Simulation summary

NiAl (Pm-3m), Mo on Al's site / PBEsol on r2SCAN geometries (remark: not checked against measurements) / Mo impurity formation energy, referenced to bulk Mo and bulk Al 2.31 eV
4H-SiC, Be atom occupying a C lattice site, at the k site of C, total magnetic moment 1 μ_B for q = -1 and 0 μ_B for q = -2 / r2SCAN + one-dimensional multiphonon theory with HSE06 coupling (remark: the same atoms are lower as another defect; such values missed their lab check badly, and real capture can be far faster) / direct multiphonon electron capture cross-section at room temperature, charge state -1 6.3e-20 cm²
CH3CHOH(ads) on Br-precovered Mo(110) with an Br areal density of 5.3 × 10^14 cm⁻², slab area 1.12 × 10⁻¹⁴ cm² per cell / rev-vdW-DF2 (remark: this method missed its lab check on clean surfaces; the layer rearranges into a higher form than its reference, and a lower one may exist) / formation energy (gas-phase references: CH4, H2O, H2) 1.58 eV / change in adsorption energy relative to the clean surface (positive = weaker binding) 0.59 eV
TiAl3 (I4/mmm), F migration by the interstitial mechanism, at the highest saddle for diffusion in three dimensions, F next to 1 Al and 2 Ti / r2SCAN / shortest F-Al interatomic distance 1.73 angstrom / shortest F-Ti interatomic distance 2.12 angstrom / shortest distance from F to any Al site of the undistorted host lattice 1.25 angstrom / jump length of F 1.54 angstrom
gaseous Mo(PF3), name: (trifluorophosphine)molybdenum / PBE0-D3(BJ)//ωB97X-D3(BJ) (remark: the triplet is spin-contaminated, so the true gap may differ much; a ground state's spin is unsure) / electronic energy of the triplet state with respect to the quintet state 0.66 eV
ZnGaInO4 (#10), oxygen–gallium divacancy, ordered cations, at the O site with nearest neighbours 2 Ga + 2 Zn (d_avg = 1.99 Å), spin moment 2 μB in the +1 charge state and 1 μB in the 0 charge state / r2SCAN (remark: one charge is never the lowest (negative U); such barriers missed their lab check, and real ones can be far lower) / electron capture barrier E_b (classical, CCD, initial charge state q = +1) 0.79 eV / Marcus barrier height for electron trapping at the defect with charge +1 1.04 eV / hole capture barrier E_b (classical, CCD, initial charge state q = 0) 0.05 eV / Marcus barrier for hole capture in charge state 0 0.05 eV
amorphous In-Ga-Zn oxide (In:Ga:Zn = 1:2:1), Zn atom (bonded to 4 O at 1.90 to 2.00 Å), defect-free, quenched sample 2 / r2SCAN with semicore states (remark: such values missed their lab check; a learned potential made the glass) / ⁶⁷Zn quadrupolar coupling constant C_Q -20.0 MHz
m-ZrO2, Si atom occupying a Zr lattice site paired with a F atom occupying an O lattice site, charge +1, on the O site with 3 Zr at 2.05 to 2.16 Å, atom: F with 2 Zr at 2.15 to 2.24 Å, 3 O at 2.57 to 2.75 Å and 1 Si at 2.59 Å, part of the defect / r2SCAN / net Bader charge on F in the ground state -0.80 e